Relaxed structures from a DFT study of the aqueous cleavage of the Ge-Ge bond of Ge(GeH3)(OH)2-GeH3 (a cluster model of germanium) by F⁻; 4 further explicit waters

They can include metastable forms and fragments. Learned potentials proposed many of the starting structures.

The reactants' complex (1 F, 3 Ge, 16 H and 6 O atoms, charge -1, singlet), relaxed in B3LYP-D4 in a continuum of water:
26
pbc="F F F"
O 0.614 -0.396 1.207
Ge -1.071 0.077 0.685
O -0.919 0.527 -1.084
Ge -2.371 -1.986 0.735
Ge -1.761 2.06 1.946
F 2.278 1.426 0.468
O 0.74 -1.341 -2.302
O 3.102 0.147 -1.709
O 1.284 -2.752 0.063
O 0.649 2.783 -0.999
H 1.064 -1.912 0.549
H -0.412 1.375 -1.162
H -1.934 -2.83 1.947
H -3.871 -1.661 0.855
H -2.122 -2.779 -0.561
H -0.594 3.061 2.033
H -2.174 1.64 3.37
H -2.961 2.73 1.25
H 0.901 -1.954 -1.55
H 2.825 0.62 -0.884
H 0.11 -0.679 -1.929
H 2.303 -0.359 -1.975
H 1.323 2.307 -0.428
H 0.608 -3.387 0.346
H 1.108 2.968 -1.831
H 1.281 0.318 0.963

The products' complex (1 F, 3 Ge, 16 H and 6 O atoms, charge -1, singlet), relaxed in B3LYP-D4 in a continuum of water:
26
pbc="F F F"
O 0.064 -1.512 1.322
Ge 0.877 0.035 0.863
O 0.051 0.891 -0.39
Ge 3.286 -0.327 0.778
Ge 1.438 -1.456 -2.892
F 0.582 1.02 2.395
O -1.707 2.76 0.154
O -2.222 1.399 2.492
O -2.682 -1.04 1.177
O -2.048 -0.3 -1.424
H -0.921 -1.418 1.296
H 0.92 -2.186 -1.643
H 3.924 0.808 -0.04
H 3.561 -1.683 0.111
H 3.839 -0.32 2.213
H 2.447 -0.373 -2.477
H 0.259 -0.806 -3.638
H 2.131 -2.468 -3.825
H -0.985 2.081 -0.049
H -1.237 3.592 0.315
H -2.152 1.973 1.689
H -1.284 1.233 2.707
H -2.585 -0.802 0.224
H -2.613 -0.18 1.655
H -1.737 -1.053 -1.949
H -1.206 0.129 -1.065

An intermediate (1 F, 3 Ge, 16 H and 6 O atoms, charge -1, singlet), relaxed in B3LYP-D4 in a continuum of water:
26
pbc="F F F"
O 1.216 -1.455 -1.465
Ge -0.428 -1.005 -0.595
O -0.569 0.573 -1.548
Ge -1.913 -2.767 -1.391
Ge 0.548 -0.906 1.642
F -2.245 -0.219 0.314
O 1.497 2.256 -0.916
O -1.991 1.801 1.917
O 0.197 3.437 1.256
O 3.264 0.094 -0.667
H 1.115 -1.519 -2.427
H -1.401 0.99 -1.27
H -3.066 -2.153 -2.211
H -2.522 -3.525 -0.193
H -1.169 -3.788 -2.282
H -0.484 -1.345 2.7
H 1.02 0.52 1.981
H 1.766 -1.851 1.731
H 2.206 1.597 -0.745
H 0.734 1.691 -1.195
H -2.093 1.012 1.313
H -1.806 1.423 2.789
H 0.695 2.999 0.529
H -0.55 2.829 1.458
H 2.536 -0.516 -0.973
H 3.443 -0.173 0.247

An intermediate (1 F, 3 Ge, 16 H and 6 O atoms, charge -1, singlet), relaxed in B3LYP-D4 in a continuum of water:
26
pbc="F F F"
O 0.281 -2.017 -0.08
Ge -1.336 -1.403 -0.547
O -1.784 -0.016 0.506
Ge -1.567 -1.137 -2.957
Ge -0.414 2.587 -1.06
F -2.448 -2.63 0.141
O 1.892 1.594 1.668
O -0.257 0.265 2.826
O 2.182 -0.033 -0.555
O 0.546 -2.31 2.594
H 1.732 0.59 -1.157
H -1.526 0.838 0.047
H -2.833 -0.307 -3.195
H -0.307 -0.406 -3.432
H -1.679 -2.54 -3.568
H -0.718 3.798 -2.059
H 0.505 3.461 -0.072
H 0.837 2.042 -1.912
H 1.492 2.375 1.247
H 0.511 0.775 2.469
H 2.057 0.984 0.907
H -0.859 0.183 2.051
H 0.306 -1.366 2.797
H 1.528 -0.757 -0.417
H 1.474 -2.401 2.857
H 0.385 -2.168 0.901
